We ran HSE on C on O's site next to Nb on Hf's site in monoclinic HfO2 [P21/c] (remark: C_O–Nb_Hf(+7) may not be converged; C_O–Nb_Hf(+5) may not be converged) and found that its transition level above valence band (+7/+5) is 1.88 eV and its transition level below conduction band (+7/+5) is 3.81 eV.